{"compound": "amorphous 3:1:2 indium-gallium-zinc oxide", "system": "O atom (bonded to 3 In and 1 Zn at 1.90 to 2.35 Å), undefected host, quenched structure no. 3", "method": "DFT-r2SCAN", "remark": "such values missed their lab check; a learned potential made the glass", "quadrupole coupling C_Q of ¹⁷O [MHz]": 1.89, "field-gradient asymmetry η": 0.57}
{"compound": "monoclinic (P21/c) ZrO2 with La on 6.25% of the cation sites and Nb on 6.25% of the cation sites", "system": "clamped to the polar phase's (001) plane at -2% biaxial strain, in its own lowest orientation, one quasi-random Zr28La2Nb2O64 cell", "method": "r2SCAN+rVV10", "remark": "not checked against measurements", "mean static permittivity (at fixed strain)": 21.3, "static permittivity normal to the film (at fixed strain, with its long axis along the film's normal and its twofold axis in the film's plane)": 17.2, "mean optical permittivity": 4.94, "lowest principal static permittivity (at fixed strain)": 17.0, "middle principal static permittivity (at fixed strain)": 22.1, "highest principal static permittivity (at fixed strain)": 24.8}
{"compound": "amorphous In-Ga-Zn oxide (In:Ga:Zn = 4:2:3)", "system": "O atom (bonded to 3 In and 1 Ga; to 3 In without the defect; 2.74 Å from the defect) at an O vacancy holding one H (charge -1; as H on metal; the missing O was bonded to 2 In and 1 Ga; nearest metals In at 1.9 Å, In at 2.1 Å, Ga at 2.9 Å, In at 3.1 Å and Ga at 3.2 Å)", "method": "HSE06 on r2SCAN geometries", "remark": "such values missed their lab check; a learned potential made the glass; it may ionize in a larger cell; metals trap two of the electrons, and in HSE06 such forms are almost never as stable as charge +1; includes a lasting rearrangement of the glass; the sign means little, as η is near 1", "quadrupole coupling C_Q of ¹⁷O [MHz]": -1.60}
{"compound": "pristine (010) facet of Pnma NiSi (smallest lattice constant b)", "system": "C atom (bonded to H and 2 C, and to Ni of the surface; one of 2 alike) of intact adsorbed MgCp2, surface coverage 0.89 nm⁻²", "method": "r2SCAN on r2SCAN+rVV10 geometries", "remark": "the thin slab distorts; the surface is metastable, as it has a lower form; partly dissociated, with a bond stretched by over 18%; at best metastable, as a reacted form is lower", "Bader charge of C (ground state) [e]": -0.07, "Bader charge of C (with the core hole, counting its charge) [e]": -1.24, "adsorbate's gain of Bader electrons with the core hole (which overstates the charge transfer)": 0.75, "range of the initial-state C 1s shifts over the like atoms (highest less lowest) [eV]": 0.19}
{"compound": "4H-SiC", "system": "Mo on the Si site (MoSi), 4H structure, k site of the Si sublattice, defect charge +2, phonon-carrier scattering excluded, isotropic average", "method": "HSE06 (partly with r2SCAN force constants) + T-matrix and Boltzmann transport", "remark": "the same calculation in r2SCAN missed its lab check on dopants that give free carriers; the defect's scattering is probably a little low; rough, as it's largely extrapolated to long waves; from a small supercell, whose images affect the defect strongly", "lattice thermal conductivity at 300 K (1e21 defects/cm³) [W/(m K)]": 63.8}
{"compound": "alpha-Ge", "system": "complex formed by substitutional P and an interstitial H atom (P_Ge–Hᵢ), at the measured lattice, charge 0, C3v symmetry, local vibrational mode: the highest of 4, mainly a stretch of Ge-H", "method": "DFT-PBEsol", "remark": "the structure may be metastable in r2SCAN", "harmonic wavenumber (64-site cell, one k-point) [cm-1]": 1586}
{"compound": "H:Si(100)-2×1 with both atoms of every dimer singly terminated", "system": "reaction Si-H* + Si2H6 → Si-SiH3* + SiH4 (ligand exchange on a hydrogen-ended surface), computational cell spanning 1.18 nm^2", "method": "HSE06-D3(BJ)//r2SCAN+rVV10", "remark": "not checked against measurements", "adsorption energy before reaction (negative if bound) [eV]": -0.54, "reaction energy (from the separated reactants to the separated products) [eV]": -0.39, "reaction energy (from the separated reactants to the adsorbed products, before desorption) [eV]": -0.62, "desorption energy of the gaseous product [eV]": 0.23}
{"compound": "initially bare Si0.5Ge0.5(100), with buckled dimers (p(2×2)), after adsorbing 16.3 F per nm²", "system": "removal of one surface atom as SiF4(g), 1.23 nm² cell", "method": "rev-vdW-DF2//r2SCAN+rVV10", "remark": "not checked against measurements; a rebuilt layer, which a real surface needn't reach; an upper bound; one random arrangement of the alloy", "removal energy (at the easiest site found, with any ligands taken from the surface) [eV]": 0.86}